Calculated properties

| Crystal | Space group | Functional | Formation energy [eV per atom] |
|---|---|---|---|
| Cl6CsHfRb | P3m1 | r2SCAN | -2.31 |